* Na + Ar system (two neutral atoms in free space), most stable electronic state found: scalar-relativistic r2SCAN highest occupied molecular orbital energy at a separation of 0.125 Å -3.97 eV, highest occupied molecular orbital energy at a separation of 0.15 Å -4.28 eV, highest occupied molecular orbital energy at a separation of 0.2 Å -4.66 eV, highest occupied molecular orbital energy at a separation of 0.25 Å -4.70 eV, highest occupied molecular orbital energy at a separation of 0.3 Å -5.07 eV, highest occupied molecular orbital energy at a separation of 0.35 Å -5.39 eV